Calculations on orthorhombic PuAl4 (No. 74) with PBEsol yield a PBEsol bandgap without the f bands for the valence state in the Hubbard-I approximation of 0.0 eV.